DFT results

InAl₂As₃(010) surface (No. 9), t_film = 18.5 Å | hybrid DFT (HSE06) | conduction band minimum below the vacuum level: 3.9 eV
Ba₂SrCaSeS₃ (No. 6) | DFT-PBEsol (remark: doubtful) | electron effective mass: 0.42 m₀
La₂PtAl (No. 160) | DFT (LDA) | DOS near EF (about ±0.2 eV): 0.900 states/eV per atom | mean Fermi velocity ⟨vF⟩: 2.931 10⁵ m/s
Na2ThF6 (P321), neutral F vacancy (12-fold site), 27-atom cell, from the pure elements | DFT-PBEsol | formation energy E_f: 6.4 eV
SrCa₂Zn₅Ga₄ (No. 5) | DFT-PBEsol | ρ_calc: 5.670 g/cm3 | mean nearest-neighbour (NN) spacing: 2.760 Å | unit cell dimension a: 9.657 Å | unit-cell parameter b: 5.504 Å | c-axis length: 9.134 Å | β (conventional cell): 111.1 deg
Ca₂Ag, (10-10) surface slab, around 7 Å in thickness | DFT-PBEsol | unit cell dimension a: 4.576 Å | unit-cell parameter b: 8.164 Å | mean nearest-neighbour (NN) spacing: 3.023 Å | thickness t measured between outermost atomic centres: 5.565 Å
Pt2Pd9Cu (P4/mmm) | DFT (r2SCAN) | DOS near EF (about ±0.4 eV): 1.457 states/eV per atom
Rh7Sn (Fm-3m), Sb substituting for Sn, 1 in 4 | BEEF-vdW (remark: doubtful: it includes the strain energy of another functional's geometry) | substitution energy E_sub: 0.1 eV
CaLaCo₄P₄(101) surface (No. 123), t_film = 14.2 Å | DFT (r2SCAN) | E_surf: 1.4 J/m2
Mo₄Ni₃ (No. 65), chromium-on-molybdenum substitution (Cr_Mo) (15-fold site), on 1 of 16 sublattice sites | hybrid DFT (HSE06) (remark: doubtful) | substitution energy E_sub: -1.7 eV
W₂Mo (No. 12) | DFT (r2SCAN) | unit cell dimension a: 4.468 Å | unit-cell parameter b: 13.43 Å | c-axis length: 3.164 Å
RbCdZrF₇ (No. 63), bismuth-on-cadmium substitution (Bi_Cd), on 1 of 4 sublattice sites | DFT-PBEsol | total spin moment per cell: 1 μB